Sr<sub>2</sub>WCO<sub>6</sub> (space group P-1, No. 2) / PBEsol / calculated band gap E<sub>g</sub> 1.41 eV